## ordered Cd₀.₃₇₅Hg₀.₆₂₅O in P1, P = 2 GPa
GW (G0W0 from r2SCAN) results
computed energy band gap: 1.46 eV

## Nb4Ni3Ir5 in Pm
TASK results
computed energy band gap: 0.00 eV

## TiSe in P6̄m2, using the ZrSe cell parameters
r2SCAN meta-GGA results
computed energy band gap: 0.00 eV

## AgCu₅ in R32, using the RhCu₅ cell parameters
optB88-vdW results
computed energy band gap: 0.00 eV